1. tetragonal Cd3Zr2 in P4/nmm, in the Zr2Au3 lattice: r2SCAN meta-GGA lowest Γ-point phonon frequency excluding acoustic modes (imaginary reported as negative) 18.01 cm^-1
2. orthorhombic CoITe in Pmmn, uniaxially strained by +0.8% along [100]: r²SCAN+rVV10 lowest Γ-point phonon frequency excluding acoustic modes (imaginary reported as negative) 53.43 cm^-1
3. hexagonal STi in P63/mmc, sheared by +3% between the [11-20] and [1-100] axes: HSE06 hybrid DFT lowest Γ-point phonon frequency excluding acoustic modes (imaginary reported as negative) 254.3 cm^-1
4. Hg3ZnTe4 in Amm2: DFT-LDA lowest Γ-point phonon frequency excluding acoustic modes (imaginary reported as negative) 16.34 cm^-1
5. Ti in P6/mmm, +1.2% uniaxial strain along [1-100]: SG4 lowest Γ-point phonon frequency excluding acoustic modes (imaginary reported as negative) 141.1 cm^-1
6. tetragonal AsGa3P2 in I-4m2: GFN1-xTB (tight binding) lowest Γ-point phonon frequency excluding acoustic modes (imaginary reported as negative) 70.60 cm^-1
7. monoclinic NbPt3Ru6Ta2 in C2/m: DFT (PBEsol) lowest Γ-point phonon frequency excluding acoustic modes (imaginary reported as negative) 96.65 cm^-1
8. monoclinic NiV4 in C2/m, under biaxial strain of +3% in the (001) plane, other dimensions fixed: r2SCAN meta-GGA lowest Γ-point phonon frequency excluding acoustic modes (imaginary reported as negative) 117.2 cm^-1
9. InB4P5 in R3m: PET-OMat-S (machine-learned potential) lowest Γ-point phonon frequency excluding acoustic modes (imaginary reported as negative) 24.51 cm^-1
10. hexagonal B6NbV2 in P6/mmm: DFT (PBEsol) lowest Γ-point phonon frequency excluding acoustic modes (imaginary reported as negative) 248.4 cm^-1, ab-plane electron-phonon resistivity at 300 K 12.71 micro-ohm cm, phonon-induced electrical resistivity in the c direction at 300 K 8.490 micro-ohm cm, λep 0.406, average distance an electron travels between collisions at 300 K 7.424 nm
11. monoclinic Hf3O8Ti in C2/m, -2.4% (001) biaxial strain: r2SCAN meta-GGA lowest Γ-point phonon frequency excluding acoustic modes (imaginary reported as negative) 75.43 cm^-1, average electronic part of the relative permittivity 4.939, long-wavelength refractive index n∞ averaged over polarisation directions 2.222
12. trigonal Ca2CdO3 in P-3m1: r2SCAN meta-GGA lowest Γ-point phonon frequency excluding acoustic modes (imaginary reported as negative) 111.8 cm^-1, mean phonon thermal conductivity κph at a temperature of 300 K 8.810 W m⁻¹ K⁻¹, κL (⊥ c, 300 K) 10.12 W m⁻¹ K⁻¹, c-axis component of the lattice thermal conductivity tensor at 300 K 6.184 W m⁻¹ K⁻¹, isotopically pure lattice thermal conductivity κ_pure at 300 K, averaged over x, y and z 8.969 W m⁻¹ K⁻¹
13. cubic BaGaPt4 in F-43m: DFT (PBEsol) lowest Γ-point phonon frequency excluding acoustic modes (imaginary reported as negative) 19.59 cm^-1
14. yavapaiite-type BaHfO8P2: r2SCAN meta-GGA lowest Γ-point phonon frequency excluding acoustic modes (imaginary reported as negative) 45.66 cm^-1, average electronic part of the relative permittivity 2.829, long-wavelength refractive index n∞ averaged over polarisation directions 1.682
15. InScAl2Sb4 in I-4, on the lattice of InGaAl2Sb4: PET-OMat-S (machine-learned potential) lowest Γ-point phonon frequency excluding acoustic modes (imaginary reported as negative) 38.15 cm^-1
16. BaPt2Cd in R-3m: DFT (PBEsol) lowest Γ-point phonon frequency excluding acoustic modes (imaginary reported as negative) 45.74 cm^-1
17. As2Se3 in P-3m1, +1.6% biaxial strain in the (0001) plane: optB86b-vdW lowest Γ-point phonon frequency excluding acoustic modes (imaginary reported as negative) 58.89 cm^-1
18. BeCd3Se4 in I-42m: HSE06 hybrid DFT lowest Γ-point phonon frequency excluding acoustic modes (imaginary reported as negative) 53.29 cm^-1
19. In2Ga2As3Sb in P3m1, at 1.5 GPa: DFT (PBEsol) lowest Γ-point phonon frequency excluding acoustic modes (imaginary reported as negative) 24.86 cm^-1
20. In4Se3S in R3m, -1% uniaxial strain along [11-20]: rVV10 lowest Γ-point phonon frequency excluding acoustic modes (imaginary reported as negative) 19.07 cm^-1
21. tetragonal AlAs3B2 in I-4m2, at a pressure of 7.5 GPa: r2SCAN meta-GGA lowest Γ-point phonon frequency excluding acoustic modes (imaginary reported as negative) 104.6 cm^-1
22. monoclinic AlPd5 in C2/m: r2SCAN meta-GGA lowest Γ-point phonon frequency excluding acoustic modes (imaginary reported as negative) 75.98 cm^-1
23. orthorhombic AlAsIn3P3 in Amm2, -1.2% (010) biaxial strain: r²SCAN+D3(BJ)-ATM lowest Γ-point phonon frequency excluding acoustic modes (imaginary reported as negative) 51.47 cm^-1, average electronic part of the relative permittivity 9.159, long-wavelength refractive index n∞ averaged over polarisation directions 3.026
24. orthorhombic As3BGa2 in Imm2: PET-MAD-S 1.6 (machine-learned potential) lowest Γ-point phonon frequency excluding acoustic modes (imaginary reported as negative) 91.38 cm^-1, mean phonon thermal conductivity κph at a temperature of 300 K 38.82 W m⁻¹ K⁻¹, isotopically pure lattice thermal conductivity κ_pure at 300 K, averaged over x, y and z 39.98 W m⁻¹ K⁻¹
25. orthorhombic La2Ru2Zn in Immm: DFT (PBEsol) lowest Γ-point phonon frequency excluding acoustic modes (imaginary reported as negative) 57.58 cm^-1
26. hexagonal HgSnYb in P63mc, under biaxial strain of +2% in the (0001) plane, other dimensions fixed: DFT (PBEsol) lowest Γ-point phonon frequency excluding acoustic modes (imaginary reported as negative) 48.43 cm^-1
27. kotulskite (PdTe) in P63/mmc, -0.5% biaxial strain in the (0001) plane: PET-OMat-S (machine-learned potential) lowest Γ-point phonon frequency excluding acoustic modes (imaginary reported as negative) 71.07 cm^-1
28. CdHgS2 in R3m: DFT (PBEsol) lowest Γ-point phonon frequency excluding acoustic modes (imaginary reported as negative) 22.82 cm^-1
29. BSe in R-3m: PET-MAD-S 1.6+D3(BJ) (machine-learned potential) lowest Γ-point phonon frequency excluding acoustic modes (imaginary reported as negative) 130.3 cm^-1, mean phonon thermal conductivity κph at a temperature of 300 K 65.97 W m⁻¹ K⁻¹, κL (⊥ c, 300 K) 97.14 W m⁻¹ K⁻¹, c-axis component of the lattice thermal conductivity tensor at 300 K 3.628 W m⁻¹ K⁻¹, isotopically pure lattice thermal conductivity κ_pure at 300 K, averaged over x, y and z 138.6 W m⁻¹ K⁻¹
30. hcp Au in P63/mmc, +1% uniaxial strain along [11-20]: HSE12s (remark: doubtful: the k-mesh, or the interpolation on it, may be too coarse) lowest Γ-point phonon frequency excluding acoustic modes (imaginary reported as negative) 43.71 cm^-1
31. Cu2Sb-type AlGeMn in P4/nmm: MACE-MPA-0 (machine-learned potential) lowest Γ-point phonon frequency excluding acoustic modes (imaginary reported as negative) -54.31 cm^-1
32. Rh2PtAl3 in P4/mmm: PET-OMAD-S (machine-learned potential) lowest Γ-point phonon frequency excluding acoustic modes (imaginary reported as negative) 92.43 cm^-1